Compound, System, Functional, Remark, Result
"In,Ta-codoped polar orthorhombic ZrO2 (Pca2₁) with 12.5% In and 12.5% Ta on the cation sites", "stress-free boundary conditions, one quasirandom Zr24In4Ta4O64 simulation cell, whole-cell polarization switching that swaps polar and spacer layers", r²SCAN+rVV10, not checked against measurements, energy difference between the reversed and initial states at fixed dopant positions 0.0 meV per formula unit; Ps = ΔP/2 along the c axis 53.2 μC/cm²
Ce-alloyed polar Pca2₁ ZrO2 with Ce on 6.25% of cation sites, "(111) epitaxial film, biaxial strain of +3%, alloy modelled by one Zr30Ce2O64 SQS, spatially uniform switching via a tetragonal structure", GGA-PBEsol, not checked against measurements; the tetragonal structure is distorted, energy difference between the reversed and initial states at fixed dopant positions -5.6 meV per formula unit; Ps = ΔP/2 along the c axis 39.8 μC/cm²
"vacancy-compensated Al-doped Pca2₁ HfO2, Al on 6.25% of cation sites and vacancies on 1.56% of O sites", "film orientation (111), biaxial strain 0%, one Hf30Al2O63 SQS, switching path: uniform, polar ↔ spacer layer swap", r²SCAN+rVV10, not checked against measurements, energy difference between the reversed and initial states at fixed dopant positions 23.4 meV per formula unit; Ps = ΔP/2 along the c axis 43.0 μC/cm²; OOP spontaneous polarization 25.1 μC/cm²
Ce-alloyed polar Pca2₁ HfO2 with Ce on 6.25% of cation sites, "film orientation (111), biaxial strain +2%, one Hf30Ce2O64 SQS, switching path: uniform, polar ↔ spacer layer swap", r²SCAN+rVV10, not checked against measurements, energy difference between the reversed and initial states at fixed dopant positions 0.0 meV per formula unit; Ps = ΔP/2 along the c axis 46.7 μC/cm²; OOP spontaneous polarization 26.6 μC/cm²
Ce-alloyed polar Pca2₁ HfO2 with Ce on 6.25% of cation sites, "stress-free boundary conditions, one quasirandom Hf30Ce2O64 simulation cell, whole-cell polarization switching that swaps polar and spacer layers", r²SCAN+rVV10, not checked against measurements, energy difference between the reversed and initial states at fixed dopant positions 0.0 meV per formula unit; Ps = ΔP/2 along the c axis 51.7 μC/cm²
polar orthorhombic (Pca21) ZrO2 with Y on 6.25% of the cation sites and compensating vacancies on 1.56% of the O sites, "(001) film at +2% biaxial strain, one quasi-random Zr30Y2O63 cell, uniform polarization reversal with the polar and spacer layers swapping roles", GGA-PBEsol, not checked against measurements, energy difference between the reversed and initial states at fixed dopant positions 9.7 meV per formula unit; Ps = ΔP/2 along the c axis 41.3 μC/cm²
"ZrO2, polar orthorhombic Pca21 structure, O sublattice 6.25% vacant with no charge compensation", "stress-free conditions, Zr32O60 computational cell, concerted polarization reversal of the whole cell via the tetragonal state", DFT-LDA, not checked against measurements, energy difference between the reversed and initial states at fixed dopant positions 0.4 meV per formula unit; Ps = ΔP/2 along the c axis 61.5 μC/cm²
Ge-alloyed polar Pca2₁ Hf0.25Zr0.75O2 with Ge on 6.25% of cation sites, "stress-free boundary conditions, one quasirandom Zr23Hf7Ge2O64 simulation cell, whole-cell polarization switching that swaps polar and spacer layers", r²SCAN, not checked against measurements, energy difference between the reversed and initial states at fixed dopant positions 0.5 meV per formula unit; Ps = ΔP/2 along the c axis 40.7 μC/cm²
"polar orthorhombic (Pca21) HfO2 with La on 6.25% of the cation sites, Ce on 3.12% of the cation sites and compensating vacancies on 1.56% of the O sites", "stress-free, one quasi-random Hf29La2CeO63 cell, uniform polarization reversal with the polar and spacer layers swapping roles", r²SCAN+rVV10, not checked against measurements, energy difference between the reversed and initial states at fixed dopant positions 19.3 meV per formula unit; Ps = ΔP/2 along the c axis 45.4 μC/cm²
"Sc,Nb-codoped polar orthorhombic HfO2 (Pca2₁) with 6.25% Sc and 6.25% Nb on the cation sites", "stress-free boundary conditions, one quasirandom Hf28Sc2Nb2O64 simulation cell, whole-cell polarization switching that swaps polar and spacer layers", DFT-LDA, not checked against measurements, energy difference between the reversed and initial states at fixed dopant positions 1.1 meV per formula unit; Ps = ΔP/2 along the c axis 57.5 μC/cm²
"La,Nb-codoped polar orthorhombic HfO2 (Pca2₁) with 12.5% La and 12.5% Nb on the cation sites", "stress-free boundary conditions, one quasirandom Hf24La4Nb4O64 simulation cell, whole-cell polarization switching that swaps polar and spacer layers", DFT-LDA, not checked against measurements, energy difference between the reversed and initial states at fixed dopant positions -10.9 meV per formula unit; Ps = ΔP/2 along the c axis 53.0 μC/cm²
"Y-doped polar orthorhombic (Pca2_1) ZrO2 with Y on 6.25% of cation sites, compensating vacancies on 1.56% and uncompensated vacancies on 3.12% of the O sites", "stress-free boundary conditions, one quasirandom Zr30Y2O61 simulation cell, whole-cell polarization switching that swaps polar and spacer layers", r²SCAN, not checked against measurements; an electronic state is unsure, energy difference between the reversed and initial states at fixed dopant positions 13.4 meV per formula unit; Ps = ΔP/2 along the c axis 49.3 μC/cm²